{"formula": "S vacancy near the interface of amorphous Al2O3 on monolayer MoS2", "case": "1.5 Å into the monolayer MoS2 from interface 1, total charge +1, reaction: H in the S vacancy → the vacancy + H on a nearby anion", "xc": "r²SCAN+rVV10", "remark": "one path at one site in one model; not checked against measurements", "forward energy barrier [eV]": 1.75, "reverse barrier [eV]": 2.43, "reaction energy ΔE_r (E_FS − E_IS) [eV]": -0.68}